Calculated properties

r²SCAN + spin-orbit coupling gives Na₄Au₂SbAs (space group Amm2) a SOC-induced valence-band spin splitting of 0.00 meV, a spin splitting of the conduction band of 5 meV and a conduction band spin splitting parameter αc of 0.24 eV Å. DFT-r2SCAN predicts that Y₄InSn₃ (space group Pmm2) has an EFG tensor eigenvalue Vzz for In of -10.7 ×10²¹ V/m², an In-site field-gradient asymmetry parameter of 0.53, an absolute value of eQV_zz/h at the indium nucleus of 200 MHz and a frequency of the uppermost In NQR line of 32.6 MHz. DFT-HSE06 gives HgCdGeSe₄ (space group I4̄) a theoretical band gap of 1.49 eV. DFT-r2SCAN gives Sc₂RuGe (space group P4/mmm) a L* (CIELAB colour) of 78, an a* coordinate in CIELAB color space of 1, a CIELAB b* (+ yellow, − blue) of 4 and a CIELAB chroma C* of 5.